DFT results

r2SCAN+rVV10 gives GaPSiS (P3m1) an electron effective mass of 0.46 m0.